Calculated properties

amorphous InGaZnO4 of low density (5.24 g/cm³), O atom (bonded to 3 Ga at 1.87 to 1.91 Å), defect-free, quenched sample 4 by DFT (r2SCAN) (remark: such values missed their lab check; a learned potential made the glass) => C_Q (e²qQ/h) of ¹⁷O 5.69 MHz, asymmetry parameter of the nuclear quadrupole interaction 0.18
amorphous In-Zn oxide (In:Zn = 1:1), O atom (bonded to 2 In and 1 Zn; to 2 In and 2 Zn without the defect; 2.67 Å from the defect) at an O vacancy holding one H (charge +1; as H on metal; the missing O was bonded to 1 In and 3 Zn; nearest metals Zn at 1.9 Å, In at 1.9 Å, Zn at 2.1 Å, Zn at 2.6 Å and Zn at 3.3 Å) by LAK on r2SCAN geometries (remark: such values missed their lab check; a learned potential made the glass) => C_Q (e²qQ/h) of ¹⁷O 3.86 MHz